Within r2SCAN ΔSCF on r2SCAN+rVV10 geometries, a surface Ir atom (bonded to H and 9 Ir; 0.1 Å above the adsorbate-free surface's top heavy atom) beside adsorbed atomic H on adsorbate-free Ir(111) (surface coverage 0.98 nm⁻²) is found to have an Ir 4f7/2 core-level binding energy (CLBE, Fermi-level reference, aligned to one measured peak) of 60.55 eV, a binding energy offset of the iridium 4f7/2 photoemission peak from the substrate's own peak of -0.26 eV, an Ir 4f7/2 CLS in the initial-state approximation, relative to the substrate peak of -0.43 eV and a core-hole screening contribution to the Ir 4f7/2 BE shift relative to the substrate signal of 0.17 eV.